First-principles data

Ga2AlB2N5 in R3m by DFT (r2SCAN) → calculated smallest direct gap 3.483 eV